Computed values

crystal & symmetry & theory & formation energy [eV per atom] \\
\hline
NiRuCa$_{2}$Ge$_{2}$ & P$\bar{4}$m2 & PET-OMat-S (machine-learned potential) & -0.5 \\
Cd2HgZnTe4 & Pmm2 & N12 & -0.3 \\
As$_{4}$Se$_{5}$ & P2$_{1}$/m & rVV10 & -0.1 \\
IrLaCa & I4mm & rMS-RPBEl & -0.3 \\
CuPtPSe$_{2}$ & Cmc2$_{1}$ & PET-OMAD-S (machine-learned potential) & -0.4 \\
AlCu$_{2}$Ti & P6$_{3}$/mmc & SevenNet-0 (machine-learned potential) & -0.3 \\
Ti2FeCoAl8 & I4/mmm & AM05 & -0.3 \\
In$_{2}$AuAgZr$_{8}$ & C2/m & PBEsol & -0.3 \\